CaH4CdO4 in P2/m was studied in r2SCAN+D4, where its mean electron effective mass equals 0.41 electron masses.